Computed values

MACE-MPA-0 (machine-learned potential) run on As2Se3, neutral As vacancy (6-fold site) in a sheet, 30-atom cell, Se-rich finished: energy of formation = 0.68 eV
PBEsol run on AgAl (No. 156) finished: mean density of states in a window of roughly ±0.4 eV centred on EF = 0.314 states/eV per atom
PBEsol run on AlCu, slab model of the (11-20) surface, approx. thickness 8 Å, Sn instead of the outermost Al (remark: doubtful) finished: mean density of states in a window of roughly ±0.2 eV centred on EF = 0.340 states/eV per atom
PBEsol run on HfVO4 (Cmmm), (100) surface, 6.5 Å film finished: largest local magnetic moment (spin contribution) = 1.019 Bohr magnetons
PBEsol run on GeHfSiN4 (No. 11) finished: CBM effective mass = 0.61 m_0
PBEsol run on AlGaNAs (No. 156) finished: mean density of states in a window of roughly ±0.4 eV centred on EF = 0.136 states/eV per atom
PBE+D3(BJ) run on InGa3Se4 (No. 156), Cl dopant on a Se site (Cl_Se) (site 3 of 4), site fraction 1/16 (remark: doubtful: the moment doesn't fit the electron count, so bands are partly filled on this k-mesh) finished: M_tot per cell = 0.556 Bohr magnetons, largest local magnetic moment (spin contribution) = 0.034 Bohr magnetons
LDA run on YTaCl8 (No. 3) (remark: doubtful) finished: hole conductivity effective mass (directional harmonic mean) = 2.353 m_0